According to r²SCAN on HSE06 geometries, the Be–C complex (Be$_{\mathrm{B}}$–C$_{\mathrm{N}}$) in h-boron nitride (space group P6$_3$/mmc) (at the measured lattice, charge +1, spin 1/2, about Cs symmetry, nucleus: B with 2 N at 1.43 to 1.44 Å and 1 C at 1.53 Å, 2.94 Å from the atom with the most spin, mean of 2 alike) has a nuclear quadrupole coupling constant of ¹¹B of 4.02 MHz and a net spin within the atom's Voronoi cell of 0.002 electrons. According to DFT-r2SCAN, Ni on Ir's site at the antiphase boundary on (110) in IrAl (space group Pm-3m) (with a shift of 1/2[1-11], after sliding sideways from the ideal structure) has a magnetic moment of the nickel atom at a site remote from the fault plane of 0.53 μ_B. At the r²SCAN+rVV10 level, an unsupported (100) slab of rutile GeO$_2$ (space group P42/mnm) containing 6 cation layers (2×2 cell, with 5 H2O taken up on each face per 51 Å² cell) (remark: not checked against measurements) shows an average bond length d$_{avg}$ in cation layer 1 from the surface (mean of both sides of the slab) of 1.884 Å, an average bond length d$_{avg}$ in cation layer 2 from the surface (mean of both sides of the slab) of 1.887 Å and an average bond length d$_{avg}$ in cation layer 3 from the surface (mean of both sides of the slab) of 1.886 Å. At the r²SCAN molecular dynamics level, the recoil ejection of HfBr2 from the surface of ($\bar{1}$11) facet of monoclinic HfO$_2$, bare before replacement of O by 2 Br at 3.1 nm⁻² (kick along the outward normal to the group HfBr2 as a whole with ligands that it shared with its neighbours, which has 4 Hf-O and 3 Br-Hf bonds to the surface and whose Hf lies 2.50 Å below the highest atom, 1.31 nm² cell at 0 K, one trajectory after a recoil of 30.62 eV, the departing fragment being the kicked atoms with any ligands that hung on them, less any that have broken away) shows a Δz$_{frag}$ at t = 114 fs of 3.56 Å, a Δz$_{frag}$ at t = 137.74 fs of 4.01 Å, a Δz$_{frag}$ at t = 168.04 fs of 4.53 Å, a Δz$_{frag}$ at t = 197.65 fs of 5.01 Å, a Δz$_{frag}$ at t = 233.07 fs of 5.50 Å and a Δz$_{frag}$ at t = 271.27 fs of 6.00 Å. At the rev-vdW-DF2 level, MoF$_6$(ads) → MoF$_5$(ads) + F(ads) on Mo(321) at a B precoverage of 16.2 nm⁻² (1.11 nm² cell) (remark: the surface itself rearranges; the search may have missed a lower arrangement of the layer; DFT didn't follow the whole path) shows a molybdenum-fluorine distance in the activated complex (bond being broken) of 2.47 Å, a magnitude of the imaginary frequency at the transition state in the rigid-slab approximation of 93 cm^-1, a Bader charge on the adsorbate in the transition state (net) of -1.62 e and an E$_{ZPE}$(TS) − E$_{ZPE}$(IS) of 0.01 eV. According to harmonic transition-state theory on optB88-vdW//rev-vdW-DF2, the reaction Al(iPr-amd)I2* → AlI2* + iPr-amd* on Al/Cu-terminated η2-CuAl(001) (axes b < c < a) (iPr-amd: N,N'-diisopropylacetamidinate) (remark: the same calculation in rev-vdW-DF2 missed its lab check on barriers) has a lg(k$_{fwd}$/s⁻¹) at 200 °C of 8.4, a lg(k$_{fwd}$/s⁻¹) at 300 °C of 9.1, a lg(k$_{fwd}$/s⁻¹) at 400 °C of 9.6, a 300 °C reverse rate constant per site at unit coverages, log10(k/s⁻¹) of 7.2 and a base-10 logarithm of the reactive sticking coefficient at 300 °C of 0.0. At the r²SCAN+rVV10 level, a single Y atom adsorbed on the pristine β-Mo$_2$N(001) surface (remark: this method missed its lab check on metal adatoms; the slab's magnetism may be an artefact) shows an adsorption energy relative to the free atom (negative = bound) of -4.813 eV. According to r²SCAN on r²SCAN+rVV10 geometries, a Mo atom (in C8H24MoN4; bonded to 4 N, and to 2 O of the surface) of reacted Mo(NMe2)4 (inserted into a surface Si-O bond) on amorphous SiO$_2$ with a surface fluorine density of 4.1 nm⁻² (coverage 0.69 per nm²) (remark: one small patch, and a learned potential made the glass; the surface is metastable, as it has a lower form; other products may be lower) has a ground-state q$_{Bader}$(Mo) of 1.89 e, a final-state partial charge on Mo from Bader analysis, including the charge of the core hole of 1.69 e and a number of electrons gained by the adsorbate on core-hole formation from Bader analysis, which overestimates the charge transfer of 0.16.